Formula  System  Theory  Remark  Solute binding energy relative to a substitutional site in bulk CuAl2, negative if bound [eV]
Ru_Al substitutional defect at the Σ5 (310)[001] symmetric tilt GB in CuAl2 (θ)  Al-site substitution at the site of greatest compression, GB area per solute 0.91 nm²  r2SCAN  not checked against measurements  -0.43